When the OH/Ir(211) adsorption system is calculated with rev-vdW-DF2, the shortest bond from adsorbate O to surface Ir is 2.11 Å and the O-H bond length within the adsorbate is 0.98 Å.